Computed values

Task: estimate the PBEsol result for the AuCl4K5 (010) surface [C2/m] (6.7 Å slab).
Answer: ionization energy 4.78 eV

Q: What does r2SCAN give for the Br2Cl4Cs2Te (100) surface [I4/mmm] (15.1 Å slab)?
A: The ionization energy is 6.51 eV.

Q: What does SevenNet-l3i5 (machine-learned potential) give for the (101) surface of InBi [P4/nmm] (10.4 Å film)?
A: The E_surf is 0.25 J/m2.

Task: estimate the r2SCAN result for the FrInO2 (110) surface [I-42d] (15.7 Å slab).
Answer: ionization energy 4.62 eV

Q: What does r2SCAN give for GeNi2Si3TiV [C2/m] (remark: doubtful: the cell and its end members may not have kept one structure)?
A: The mixing energy relative to TiVNi2Si4 and TiVNi2Ge4 in the I4/mmm structure is 16.88 meV/atom.

Q: What does HSE06 give for the Hf4MgN5 (001) surface [I4/m] (8.9 Å slab)?
A: The calculated bandgap energy is 0.00 eV.

Task: estimate the r2SCAN result for CuHfSc2 [P4/mmm].
Answer: E_f -0.10 eV/atom

Task: estimate the r2SCAN result for Mn on the Mg site in zinc-blende MgSe [F-43m] (1 of 27 replaced).
Answer: ΔE_sub 1.07 eV

Q: What does HISS give for the InNTi2 MAX phase (10-10) surface (5.3 Å slab)?
A: The electron work function is 4.09 eV.

Q: What does optB88-vdW give for Ti2Sn [P63/mmc] (remark: doubtful: the average over energy may be far from the value at the Fermi level itself, and can even change the other way)?
A: The electronic DOS in a window of about ±0.4 eV centered on the Fermi energy is 0.927 states/eV per atom.

Q: What does r2SCAN give for Zr2HfNbSi4Bi4 [I4mm]?
A: The electronic DOS in a window of about ±0.4 eV centered on the Fermi energy is 0.366 states/eV per atom and the mixing energy relative to ZrNbSi2Bi2 and ZrHfSi2Bi2 in the P4mm structure is 1.560 meV/atom.

Q: What does MGGAC give for N substituting for O in TeOF2 [Pca21] (25% N)?
A: The total spin magnetic moment of the cell is 1.019 μ_B and the largest local magnetic moment (spin contribution) is 0.632 μ_B.